r2SCAN+U, with Sm³⁺ and U = 8 eV run on tetragonal SmMgSn2 (P4/mmm, #123), U: 8, valence: 3 finished: top of the occupied 4f states (r2SCAN+U) = -8.2 eV, position of the lowest unoccupied 4f level (r2SCAN+U) = 1.0 eV